Computed values

| formula | symmetry | system | theory | remark | result |
|---|---|---|---|---|---|
| (001)-oriented CsReN<sub>2</sub>F<sub>2</sub> surface | C2/c | t<sub>film</sub> = 12.2 Å | DFT (PBE) | - | EA 3.44 eV |
| (010)-oriented ordered Co<sub>2</sub>Hf<sub>0.5</sub>Zr<sub>0.5</sub>Si<sub>2</sub> surface | C2/m | t<sub>film</sub> = 3.7 Å | DFT (PBE) | - | vacuum work function 4.66 eV |
| (100)-oriented Si<sub>3</sub>Ge<sub>2</sub>Sn surface | Imm2 | H-capped slab of thickness 8.1 Å | DFT (PBEsol) | - | EA 3.66 eV |
| (001)-oriented ordered Ge<sub>0.5</sub>Si<sub>0.5</sub>O<sub>2</sub> surface | C2 | t<sub>film</sub> = 12.7 Å | RPBE | - | valence band maximum below the vacuum level 7.72 eV |
| 1T-TiSe2 | P-3m1 | Bi substituting for Ti, 1 in 9 | rVV10 | - | substitution energy 3.42 eV |
| InAl2GaAs3Sb | Cm | (010) surface, 4.2 Å film | DFT-LDA | doubtful: it includes the strain energy of another functional's geometry | surface energy 0.62 J m-2 |
| t-Te | - | Br<sub>Te</sub> center, biaxial ε<sub>∥</sub> = +1% on (0001), doping level 1/27 | PBE+D3(BJ) | - | unit cell dimension a 4.353 Å |
| YSi<sub>2</sub>TaO<sub>8</sub> | I-4m2 | - | DFT (PBE) | - | calculated width of the largest electronic gap close to E<sub>F</sub> 3.337 eV; calculated energy gap between occupied and unoccupied states 3.337 eV |
| L10 CuNi | P4/mmm | - | PW91 | doubtful: it includes the strain energy of another functional's geometry | mixing energy relative to Cu and Ni in the Fm-3m structure 48.21 meV/atom |
| Hg2Zn3S5 | R3m | - | rev-vdW-DF2 | doubtful: it includes the strain energy of another functional's geometry | E<sub>f</sub> -0.60 eV/atom |
| ordered CdI<sub>0.75</sub>Br<sub>0.75</sub>Cl<sub>0.5</sub> | - | nanosheet | DFT (PBE) | doubtful: the cell and its end members may not have kept one structure | mixing energy relative to isostructural Cd<sub>2</sub>I<sub>3</sub>Cl and Cd<sub>2</sub>Br<sub>3</sub>Cl sheets 0.641 meV/atom |
| ordered Ga<sub>0.4</sub>Al<sub>0.6</sub>P<sub>0.4</sub>As<sub>0.6</sub> | Imm2 | - | PET-OMat-S+D3(BJ) (machine-learned potential) | - | Debye temperature from elastic constants 394.3 K |
| In<sub>3</sub>Ga<sub>3</sub>AsPSb<sub>4</sub> | Cm | - | DFT (PBEsol) | doubtful: it includes the strain energy of another functional's geometry | alloy formation enthalpy from the Cm parent compounds In<sub>3</sub>Ga<sub>3</sub>As<sub>2</sub>Sb<sub>4</sub> and In<sub>3</sub>Ga<sub>3</sub>P<sub>2</sub>Sb<sub>4</sub> 2.603 meV/atom |
| Al<sub>4</sub>Hf<sub>2</sub>C<sub>5</sub> | C2/m | - | DFT (PBEsol) | - | near-Fermi-level density of states (DOS, window half-width ≈ 0.4 eV) 0.150 states/eV per atom |
| CdZn2Te3 | P3m1 | - | PBEsol+D3 | - | calculated width of the largest electronic gap close to E<sub>F</sub> 0.870 eV; calculated energy gap between occupied and unoccupied states 0.870 eV |
| (11-20)-oriented Cr<sub>3</sub>TaCN<sub>3</sub> surface | P3m1 | t<sub>film</sub> = 5.5 Å | DFT (PBEsol) | doubtful | near-Fermi-level density of states (DOS, window half-width ≈ 0.2 eV) 0.833 states/eV per atom |
| ordered In<sub>0.5</sub>Ga<sub>0.5</sub>S<sub>0.5</sub>Se<sub>0.5</sub> | R3m | nanosheet, 1-layer slab | HSE06@PBE | - | valence band maximum below the vacuum level 6.32 eV |
| Sb3AsSe3 | R3m | S substituting for As, 1 in 4 | r2SCAN meta-GGA | - | calculated width of the largest electronic gap close to E<sub>F</sub> 0.622 eV; calculated energy gap between occupied and unoccupied states 0.477 eV |
| MnP-type PdGe | Pnma | Si substituting for Ge, 25% Si | PW91 | - | near-Fermi-level density of states (DOS, window half-width ≈ 0.4 eV) 0.295 states/eV per atom |
| (11-20)-oriented ordered In<sub>0.5</sub>Ga<sub>0.5</sub>Bi surface | P3m1 | t<sub>film</sub> = 4.6 Å | DFT (PBE) | - | EA 3.21 eV |
| RuCuAl<sub>4</sub> | P4/mmm | neutral V<sub>Ru</sub> center, supercell size: 24 atoms, reference: pure elements | vdW-DF | doubtful: it includes the strain energy of another functional's geometry | E<sub>f</sub> 1.89 eV |
| ordered In<sub>0.25</sub>Ga<sub>0.25</sub>Al<sub>0.5</sub>Sb | Cm | - | DFT (PBEsol) | - | isotropic aggregate V<sub>P</sub> 4.173 km/s; v<sub>t</sub> (polycrystal) 2.330 km/s; Debye temperature from elastic constants 247.6 K |
| (100)-oriented matlockite-type SrFBr surface | P4/nmm | t<sub>film</sub> = 6.3 Å | r2SCAN meta-GGA | - | calculated electronic band gap 4.43 eV |
| (11-20)-oriented TiCrSb<sub>2</sub> surface | P-3m1 | t<sub>film</sub> = 8.1 Å | r2SCAN meta-GGA | - | near-Fermi-level density of states (DOS, window half-width ≈ 0.2 eV) 0.434 states/eV per atom; electron spin polarization in an energy window around E<sub>F</sub> 12.78 %; largest local spin magnetic moment μ<sub>spin</sub> 3.717 μB |
| Ge<sub>4</sub>H | - | nanosheet, Br substituted for the outermost H atoms | DFT (PBE) | - | average nearest-neighbor distance 2.429 Å; thickness d from the bottommost to the topmost atom 15.43 Å; distance from a substituted site to the nearest host atom in the film 2.336 Å |
| MgZn2S3 | Cm | (010) surface, 11.5 Å film | DFT-LDA | - | calculated electronic band gap 2.55 eV |
| SnSSe | P3m1 | sheet, 5 layers | DFT-LDA | doubtful | valence band maximum below the vacuum level 6.51 eV |
| ordered ScAl<sub>0.5</sub>Ga<sub>0.5</sub>O<sub>3</sub> | R3 | - | DFT (PBEsol) | - | electron band mass 0.70 m_e |
| (11-20)-oriented delta-WN surface | P-6m2 | t<sub>film</sub> = 10.0 Å | DFT (PBE) | - | surface energy 1.68 J m-2 |
| HfTiZr2Nb2N6 | Amm2 | - | DFT-LDA | doubtful: it includes the strain energy of another functional's geometry | E<sub>f</sub> -1.88 eV/atom |
| (010)-oriented orthorhombic PdSi surface | - | t<sub>film</sub> = 5.1 Å | DFT (PBEsol) | - | average nearest-neighbor distance 2.383 Å; geometric slab thickness excluding atomic radii 3.115 Å; smallest interatomic separation 2.377 Å |
| YRu<sub>2</sub>Si<sub>2</sub> | I4/mmm | Hf<sub>Y</sub> center, substitution level 1/5 | LAK | doubtful: it includes the strain energy of another functional's geometry | substitution energy 1.01 eV |